[r2SCAN] LaY3Rh4 (R-3m): electrons per atom (filled shells, Rh 4d) = 8.4, band centre from the Fermi level (filled shells, Rh 4d) = -2.36 eV